Y3Ru2Au in P4/mmm, -1.5% uniaxial strain along [100] by PBEsol -> volume per atom 19.9 A^3/atom
Fe<sub>5</sub>Ga in Cmmm, No. 65, (001)-plane biaxial strain: +0.8% by HSE06 -> volume per atom 12.8 A^3/atom